Crystal, Symmetry, System, Theory, Remark, Result
an extra Ag atom in amorphous Al3O3N, -, Fermi level at mid-gap, DD-PBE0 on r²SCAN geometries, not checked against measurements; a learned potential made the glass, energetically favoured charge state 1 e
SiC, P63mc, "interstitial Al at the core of the basal 30° Shockley partial dislocation with C core atoms, 4H polytype, Burgers vector 1/3⟨1-100⟩, line along ⟨11-20⟩, glide plane (0001), core structure: glide set, with its core atoms paired along the line, one defect per 12.3 Å of line", HSE06 on r²SCAN geometries, not checked against measurements, "thermodynamically stable defect charge state at the core, midgap Fermi level 1 e; lowest-formation-energy charge state in the bulk crystal, E_F at midgap 3 e; charge transition level ε(+1/-1) at the dislocation core, relative to the bulk VBM 2.00 eV; ε(+3/+1) − E_VBM in the bulk 2.18 eV"
an extra Ta atom in hydrogenated amorphous silicon carbonitride (SiCN:H) with 39% H, -, Fermi level at mid-gap, r²SCAN+rVV10 on r²SCAN geometries, not checked against measurements; the glass is a bond-switching model; no lower charge was tried, energetically favoured charge state 0.00 e
AlN, P63mc, "Be substituting for Al at a mixed (a+c) threading dislocation, 1/3⟨11-23⟩ dislocation on (1-100), line parallel to [0001], energetically preferred core among those found, defect–defect distance along the line 10.0 Å", HSE06 on r²SCAN geometries, not checked against measurements, "thermodynamically stable defect charge state at the core, midgap Fermi level -1 e; lowest-formation-energy charge state in the bulk crystal, E_F at midgap -1 e; charge transition level ε(0/-1) at the dislocation core, relative to the bulk VBM 1.62 eV; ε(0/-1) − E_VBM in the bulk 1.00 eV"